compound	symmetry	method	result
hexagonal Au2MgScSi2	P-6m2	DFT (r2SCAN)	states at Fermi level with spin-orbit coupling 0.30 per eV per atom
trigonal RhNaCs2Br6	P-3m1	r2SCAN+rVV10	field gradient Vzz (Cs) 4.76 ×10²¹ V/m²; field gradient's asymmetry (Cs) 0.00; quadrupole coupling size (Cs) 0.395 MHz; highest NQR line (Cs) 0.085 MHz; field gradient Vzz (Na) -0.31 ×10²¹ V/m²; field gradient's asymmetry (Na) 0.00
tetragonal BiCo2Zr5	I4/mcm	DFT (r2SCAN)	states at Fermi level with spin-orbit coupling 0.98 per eV per atom
CaPu3Br8	R-3m	hybrid DFT (HSE06)	calculated least direct gap 0.87 eV
rhombohedral Sc8CO4N3	R-3m	DFT (r2SCAN)	states at the Fermi level 0.24 per eV per atom
Co4InS8	F-43m	DFT (r2SCAN)	net moment 0.07 μB/atom
trigonal Ca2SrN2	P-3m1	DFT (r2SCAN)	electron mass (in the ab plane) 0.40 m_e; electron mass (along c) 0.32 m_e
BaMnRuO6	P312	hybrid DFT (HSE06)	calculated band gap 1.33 eV